First-principles data

With harmonic transition-state theory on optB88-vdW//rev-vdW-DF2, we obtain for the reaction MoO2Cl2* → MoO2Cl* + Cl* on Mo(321) precovered with 16.2 B per nm² (1.11 nm² cell) (remark: the same calculation in rev-vdW-DF2 missed its lab check on clean surfaces' barriers; it may split as it lands; the barrier may be far too high, as the path may not begin at the reactant's lowest pose; the search may have missed a lower arrangement of the layer; may be too fast, as any rise to the separated fragments isn't counted) a log10 of the forward rate constant in s⁻¹ (200 °C) of 6.1, a log10 of the forward rate constant in s⁻¹ (300 °C) of 7.3 and a log10 of the forward rate constant in s⁻¹ (400 °C) of 8.1.
Calculations on a PKA on the Hf sublattice of HfO₂ (baddeleyite-type monoclinic phase, a < b < c, β = 99°, 7 O neighbours, 192 atoms at 0 K, PKA launched ≈3° from [1̄00], at 46° to the closest bond vector, impact parameter 0.9 Å to the O atom 3.4 Å along the path, one run with a 46.9 eV PKA) with r2SCAN molecular dynamics yield a potential energy over the perfect crystal's (at 92.2 fs) of 28.76 eV, a potential energy over the perfect crystal's (at 137.99 fs) of 29.95 eV, a potential energy over the perfect crystal's (at 206.23 fs) of 28.75 eV, a potential energy over the perfect crystal's (at 311.58 fs) of 27.23 eV, a potential energy over the perfect crystal's (at 463.56 fs) of 22.93 eV and a potential energy over the perfect crystal's (at 694.85 fs) of 18.39 eV.
With r²SCAN, we obtain for an O atom (neighbours Ga at 1.88 Å (which has 5 O), Zn at 1.91 Å (4 O), Ga at 2.01 Å (5 O)) in amorphous Ga-Zn oxide (Ga:Zn = 5:1) (defect-free, quenched sample 3) (remark: not checked against measurements; a learned potential made the glass) an initial-state O 1s binding-energy shift (relative to its element's mean in the defect-free film) of -0.64 eV.
Calculations on a free-standing 1.28 nm thick (0001) film of WC [P-6m2] (9 atomic layers, both faces W-terminated, with 6.8 F atoms/nm² adsorbed in an ordered layer on the top face, 300 K, current along [11-20]) with PBEsol + non-self-consistent spin-orbit coupling on rescaled r2SCAN geometries (remark: not checked against measurements) yield a ballistic conductance per width of 6.35 G₀/nm, a ballistic conductance per cross-sectional area of 0.387 ×10¹⁵ S/m², a ratio to the bulk's ballistic conductance per area of 1.29, a ratio to the bulk's conductivity (at the same constant relaxation time) of 1.13 and a ratio to the clean film's ballistic conductance (along the same crystal direction) of 0.902.